Simulation summary

* AgZnAl in Amm2, (100) surface: learned potential, on a structure that it relaxed and DFT didn't ML-potential ΔE_ads(CO) on the ML-relaxed, not DFT-relaxed, structure -0.13 eV
* CaGa2S4 in P21/c, Be on Ga's site: the study of a defect (r2SCAN, against HSE06's band edges, with one trapped carrier's self-interaction removed) ΔHf of the defect at EF = E_VBM + Eg/2 in its most favorable growth limit 0.06 eV